a-InGaZnO₄ cooled at a rate of 270 × 10¹² K/s, O atom (bonded to 1 Ga and 2 Zn; 3.35 Å from the defect) at an O vacancy (charge +2; the missing O was bonded to 2 In and 1 Ga; nearest metals Ga at 2.1 Å, In at 2.4 Å, In at 2.8 Å, Ga at 3.5 Å and In at 3.8 Å) by r2SCAN (remark: such values missed their lab check; a learned potential made the glass; includes a lasting rearrangement of the glass; the sign means little, as η is near 1) → electric quadrupole coupling constant C_Q of the O-17 nucleus -5.23 MHz, electric field gradient asymmetry parameter 1